Relaxed structures from a DFT study of these cases:
- interstitial P in RuO2 (P42/mnm)
- a neutral O vacancy in RuO2 (P42/mnm)
- P trapped at a vacancy of O in RuO2 (P42/mnm)
- a neutral Ru vacancy in RuO2 (P42/mnm)
- P trapped at a vacancy of Ru in RuO2 (P42/mnm)
- P migration by the interstitial mechanism in RuO2 (P42/mnm)

They can include metastable forms, forms that only their symmetry keeps from distorting, and reference structures, such as a clean host or a free molecule. Many lattices were held, and may come from another functional. Learned potentials proposed many of the starting structures, and made any amorphous part.

A supercell (95 O, 1 P and 48 Ru atoms), relaxed in r2SCAN:
144
Lattice="8.9758 8.9758 0 -8.9758 8.9758 0 0 8.9758 9.3422" pbc="T T T"
Ru 4.489 4.504 0.005
O 1.371 5.854 0
O -1.359 7.59 0
O 3.116 7.609 0.002
O -6.156 8.095 0.046
Ru 4.501 8.962 0.002
O 1.378 10.339 0.001
O -1.348 12.125 0
O 3.108 12.093 0.003
Ru 0.03 13.472 0.002
O -3.113 14.805 0.004
O 1.368 14.87 0.016
O -1.426 16.465 0.01
P -7.218 9.269 0.475
O 0.858 3.562 1.526
O 0.862 8.104 1.548
O 8.023 9.876 1.531
Ru -6.692 11.176 1.489
O -0.849 5.341 1.556
O 3.608 5.375 1.554
Ru -2.224 6.692 1.553
Ru 2.233 6.745 1.553
O -3.567 8.092 1.554
O 5.375 8.089 1.56
O 3.626 9.837 1.556
O -5.149 9.92 1.577
O -0.866 9.868 1.55
Ru 2.251 11.2 1.567
Ru -2.213 11.266 1.571
Ru 6.69 11.258 1.553
O -3.614 12.603 1.565
O 0.892 12.586 1.558
O 5.323 12.607 1.556
O -0.853 14.325 1.573
O 3.615 14.315 1.575
Ru 2.275 15.63 1.606
Ru -2.245 15.665 1.588
O 0.994 17.228 1.559
Ru 0.028 4.465 3.104
O 1.378 5.855 3.104
O -1.37 7.582 3.109
O 3.11 7.62 3.106
Ru -4.428 8.966 3.134
Ru -0.023 8.979 3.091
Ru 4.505 8.968 3.115
O 1.375 10.328 3.12
O -3.082 10.359 3.122
O 5.843 10.367 3.114
O -5.873 12.107 3.128
O -1.365 12.124 3.133
O 3.104 12.071 3.135
O 7.588 12.109 3.106
Ru -4.512 13.47 3.111
Ru 0.025 13.452 3.126
Ru 4.461 13.458 3.133
O -3.123 14.815 3.135
O 1.395 14.81 3.126
O 5.857 14.805 3.106
O -1.356 16.587 3.115
O 3.149 16.577 3.124
Ru -0.054 18.023 3.134
O 1.378 19.334 3.114
O 0.841 8.101 4.648
O -0.896 9.881 4.634
O -0.85 5.348 4.656
Ru 2.233 6.757 4.658
O -5.341 9.843 4.668
O 3.634 9.842 4.676
Ru -6.715 11.207 4.666
Ru 2.241 11.176 4.701
Ru 6.717 11.247 4.667
Ru -2.264 11.26 4.676
O -8.085 12.573 4.665
O -3.65 12.613 4.678
O 0.881 12.556 4.689
O 5.325 12.578 4.686
O -0.838 14.336 4.683
O 3.587 14.338 4.688
O -5.374 14.367 4.662
Ru -2.219 15.692 4.678
Ru 2.233 15.733 4.683
Ru 6.73 15.665 4.657
O -3.599 17.066 4.671
O 0.859 17.109 4.661
O 5.378 17.052 4.681
O -0.899 18.848 4.679
O -1.414 7.591 6.201
Ru -0.06 8.984 6.159
O -3.156 10.383 6.217
O -5.863 12.102 6.23
O -1.398 12.134 6.227
Ru 0.03 13.445 6.24
Ru 4.444 13.443 6.245
Ru -4.526 13.512 6.23
O -7.585 14.823 6.216
O -3.114 14.839 6.229
O 1.374 14.839 6.237
O 5.837 14.789 6.215
O -5.888 16.625 6.22
O -1.354 16.571 6.231
O 3.113 16.592 6.236
Ru -4.456 17.946 6.228
Ru 4.503 17.942 6.231
Ru -0.01 17.965 6.228
O -3.093 19.328 6.23
O 1.383 19.321 6.224
O -1.359 21.096 6.207
Ru 0.026 22.431 6.222
O 1.373 10.298 6.267
O 3.084 12.059 6.258
O -0.969 9.907 7.68
Ru -6.814 15.752 7.747
O -8.261 17.016 7.68
Ru -2.32 11.295 7.769
O 0.868 12.534 7.814
O -3.666 12.639 7.779
O -0.851 14.327 7.788
O 3.603 14.342 7.796
O -5.394 14.42 7.796
Ru -2.22 15.682 7.785
Ru 2.236 15.72 7.789
Ru 6.716 15.657 7.76
O -3.581 17.068 7.789
O 0.868 17.088 7.783
O 5.366 17.059 7.785
O -0.861 18.843 7.779
O 3.624 18.814 7.79
O -5.246 18.866 7.795
Ru -2.211 20.236 7.768
Ru 2.257 20.184 7.786
O -3.618 21.571 7.789
O 0.893 21.566 7.79
O -0.852 23.302 7.778
Ru 2.263 11.169 7.874
Ru 8.697 17.962 9.194
O -1.407 12.121 9.334
Ru 0.015 13.442 9.34
O -3.115 14.822 9.338
Ru -4.296 18.046 9.339
Ru -0.008 17.957 9.335
O -2.989 19.363 9.338
O 5.828 19.351 9.332
O -5.828 21.077 9.335
Ru 4.451 22.468 9.339

A supercell (95 O, 1 P and 48 Ru atoms), relaxed in r2SCAN:
144
Lattice="8.9758 8.9758 0 -8.9758 8.9758 0 0 8.9758 9.3422" pbc="T T T"
O -1.449 3.185 -0.001
O 3.149 3.152 -0.001
Ru -4.496 4.5 -0.001
Ru -0.017 4.496 -0.001
O -3.113 5.866 -0.001
O 5.891 5.891 -0.001
O -1.354 7.597 -0.001
O 3.113 7.598 -0.001
O 7.732 7.768 0
Ru 0.008 8.979 -0.001
Ru 4.469 8.966 -0.001
Ru -7.315 9.065 0
P 8.433 9.173 0
O -3.084 10.363 -0.001
O 1.372 10.357 -0.001
O 5.748 10.425 -0.001
O -1.357 12.09 -0.001
O 3.113 12.091 -0.001
Ru -4.442 13.501 -0.001
O 1.402 14.818 -0.001
O 7.991 9.809 1.372
O 0.844 3.595 1.522
O 3.622 5.374 1.541
O -5.37 9.808 1.53
Ru -6.756 11.228 1.455
Ru 6.622 11.309 1.547
O -3.586 12.602 1.544
O -0.876 5.359 1.564
Ru -2.228 6.726 1.562
Ru 2.234 6.731 1.553
O -3.569 8.107 1.57
O 0.88 8.113 1.56
O 5.373 8.11 1.552
O -0.865 9.845 1.563
O 3.594 9.835 1.561
Ru -2.226 11.221 1.564
Ru 2.245 11.224 1.566
O 0.874 12.592 1.558
O 5.322 12.638 1.587
O -0.865 14.348 1.557
O 3.625 14.289 1.584
Ru 2.294 15.618 1.596
Ru -2.233 15.719 1.584
O 1.092 17.135 1.667
Ru -0.003 4.471 3.105
O 1.358 5.858 3.104
O -1.35 7.598 3.119
O 3.115 7.6 3.106
Ru -4.48 8.959 3.116
Ru 0.009 8.983 3.125
Ru 4.484 8.972 3.111
O -3.122 10.345 3.11
O 1.37 10.36 3.13
O 5.832 10.366 3.104
O -5.858 12.085 3.084
O -1.359 12.082 3.123
O 3.119 12.084 3.139
O 7.587 12.083 3.095
Ru -4.489 13.456 3.081
Ru -0.003 13.455 3.118
O -3.113 14.835 3.102
O 1.378 14.807 3.132
O 5.86 14.838 3.125
O 3.184 16.514 3.144
O -1.339 16.574 3.117
Ru 0.033 17.95 3.103
O 1.366 19.358 3.064
Ru 4.489 13.464 3.154
Ru -6.73 11.217 4.638
O -3.61 12.586 4.643
O -5.368 14.326 4.63
O 0.891 17.106 4.65
O -0.876 18.808 4.646
O -0.868 5.35 4.663
Ru -2.23 6.732 4.671
Ru 2.243 6.723 4.658
O -3.591 8.116 4.679
O 0.891 8.13 4.691
O -0.875 9.832 4.695
O 3.599 9.83 4.683
Ru -2.244 11.208 4.675
Ru 2.246 11.219 4.703
O 0.87 12.578 4.685
O 5.366 12.586 4.697
O -0.869 14.327 4.677
O 3.609 14.328 4.711
Ru -2.232 15.709 4.67
Ru 2.244 15.7 4.683
O -3.593 17.091 4.661
O 3.6 18.806 4.657
Ru -2.245 20.183 4.665
O 0.87 21.552 4.655
O -1.338 7.597 6.224
Ru 0.034 8.974 6.237
O -3.143 10.366 6.236
O -5.857 12.082 6.202
O -1.388 12.083 6.245
Ru -0.003 13.448 6.236
Ru -4.488 13.463 6.187
O -7.599 14.807 6.209
O -3.116 14.838 6.215
O 1.358 14.835 6.236
O 5.864 14.835 6.239
O -5.793 16.513 6.197
O -1.351 16.573 6.222
O 3.116 16.576 6.234
Ru -4.481 17.935 6.223
Ru 4.485 17.948 6.229
Ru 0.008 17.958 6.216
O -3.123 19.32 6.23
O 1.37 19.334 6.211
O -1.36 21.057 6.217
Ru -0.003 22.429 6.221
O 1.366 10.383 6.277
O 3.118 12.086 6.256
Ru 4.488 13.457 6.26
Ru -6.682 15.617 7.744
O -7.883 17.135 7.675
Ru -2.353 11.309 7.794
O -3.653 12.637 7.754
O 0.844 12.571 7.819
O -5.351 14.289 7.756
O -0.877 14.335 7.776
O 3.622 14.35 7.799
Ru -2.229 15.702 7.779
Ru 2.234 15.707 7.787
Ru 6.744 15.718 7.758
O -3.57 17.083 7.77
O 0.879 17.088 7.781
O 5.373 17.086 7.789
O -5.37 18.784 7.811
O -0.865 18.82 7.777
O 3.595 18.811 7.779
Ru -2.227 20.196 7.777
Ru 2.245 20.198 7.775
O -3.586 21.577 7.796
O 0.874 21.567 7.783
O -0.864 23.323 7.784
Ru 2.22 11.228 7.886
O -0.985 9.808 7.97
O 1.356 14.835 9.341
O -5.768 16.536 9.341
Ru -4.394 17.957 9.341
Ru 0 22.44 9.341

A supercell (96 O, 1 P and 47 Ru atoms), relaxed in r2SCAN:
144
Lattice="8.9758 8.9758 0 -8.9758 8.9758 0 0 8.9758 9.3422" pbc="T T T"
P 0 0 -0.001
O 1.223 1.223 -0.001
O -1.387 3.164 0
Ru -4.487 4.487 0
Ru 0.007 4.499 0
Ru 4.488 4.487 -0.001
O -3.114 5.861 0
O 1.367 5.867 0
O 5.864 5.864 0
O -5.81 7.586 -0.001
O -1.369 7.605 -0.001
O 3.11 7.607 -0.001
Ru -4.475 8.982 -0.001
Ru 0.001 8.975 0
Ru 4.476 8.968 -0.001
O -3.109 10.342 -0.001
O 1.37 10.346 -0.001
O 5.81 10.364 0
O -5.863 12.086 -0.001
O -1.366 12.083 -0.001
O 3.115 12.089 -0.001
Ru -0.007 13.451 -0.001
O 1.388 14.786 -0.001
O -1.222 16.727 0
O 8.16 9.79 1.325
O 0.816 17.136 1.325
O 0.871 3.606 1.548
O 5.371 8.106 1.547
O -5.37 9.844 1.547
Ru -6.761 11.189 1.538
Ru 6.719 11.232 1.52
O -0.87 14.344 1.547
Ru -2.214 15.737 1.538
Ru 2.256 15.695 1.52
O -0.87 5.368 1.562
O 3.609 5.365 1.552
Ru -2.241 6.733 1.562
Ru 2.237 6.739 1.564
O -3.605 8.105 1.562
O 0.868 8.108 1.571
O -0.867 9.842 1.571
O 3.606 9.845 1.562
Ru -2.236 11.211 1.564
Ru 2.243 11.218 1.562
O -3.608 12.585 1.552
O 0.871 12.582 1.562
O 5.362 12.591 1.567
O 3.615 14.336 1.567
Ru 0 17.951 2.999
Ru 0.002 4.484 3.11
O 1.363 5.87 3.127
O -1.369 7.605 3.128
O 3.107 7.612 3.127
Ru -4.49 8.976 3.11
Ru 4.491 8.974 3.11
O -3.106 10.338 3.127
O 1.371 10.347 3.128
O 5.882 10.333 3.087
O -5.868 12.081 3.084
O -1.362 12.08 3.127
O 3.116 12.091 3.127
O 7.619 12.067 3.087
Ru -4.488 13.463 3.096
Ru -0.001 13.466 3.11
Ru 4.488 13.464 3.129
O -3.108 14.844 3.084
O 5.86 14.836 3.127
O 1.357 14.859 3.086
O -1.366 16.584 3.098
O 3.093 16.593 3.087
O 1.366 19.318 3.098
Ru 0.001 8.976 3.151
Ru 2.23 15.721 4.65
O 0.856 17.095 4.612
O -0.856 18.806 4.612
Ru -2.23 20.181 4.65
Ru 2.231 6.745 4.691
O 0.857 8.12 4.729
O -5.358 9.847 4.668
O -0.856 9.831 4.729
O 3.618 9.847 4.673
Ru -6.734 11.217 4.658
Ru -2.23 11.206 4.692
Ru 2.243 11.218 4.684
O -8.102 12.593 4.668
O -3.607 12.584 4.662
O 0.874 12.594 4.673
O 5.369 12.584 4.679
O -5.368 14.342 4.662
O -0.873 14.332 4.668
O 3.608 14.343 4.679
O 8.103 14.332 4.673
Ru -2.242 15.709 4.658
Ru 6.734 15.71 4.684
O -3.617 17.079 4.668
O 5.359 17.079 4.673
O -1.365 7.608 6.243
O 1.366 10.343 6.243
O -5.86 12.09 6.214
Ru -4.488 13.463 6.212
Ru 0.001 13.46 6.231
Ru 4.488 13.463 6.245
O -3.116 14.835 6.215
O 1.362 14.846 6.214
O -1.37 16.579 6.214
O 3.107 16.587 6.214
Ru 4.491 17.95 6.231
Ru -4.491 17.952 6.231
Ru 0 17.95 6.19
O -3.107 19.314 6.214
O 1.37 19.322 6.213
O -1.362 21.056 6.214
Ru -0.001 22.442 6.231
Ru 0.001 8.975 6.342
O -3.093 10.333 6.255
O -1.356 12.067 6.255
O 3.108 12.082 6.257
O 5.869 14.845 6.257
O -7.619 14.858 6.255
O -5.882 16.593 6.254
Ru -2.256 11.232 7.822
Ru 2.214 11.19 7.803
O -3.614 12.59 7.774
O 0.871 12.582 7.794
O -5.361 14.336 7.774
O -0.871 14.344 7.779
O 3.609 14.341 7.789
Ru -6.719 15.694 7.821
Ru -2.242 15.709 7.78
Ru 2.237 15.714 7.777
Ru 6.762 15.737 7.804
O -3.605 17.081 7.779
O 0.868 17.084 7.77
O 5.37 17.081 7.794
O -5.37 18.82 7.794
O -0.868 18.817 7.77
O 3.606 18.821 7.779
Ru -2.236 20.187 7.777
Ru 2.242 20.193 7.779
O -3.608 21.561 7.789
O 0.871 21.558 7.779
O -0.87 23.32 7.794
O -0.815 9.79 8.017
O -8.16 17.136 8.016
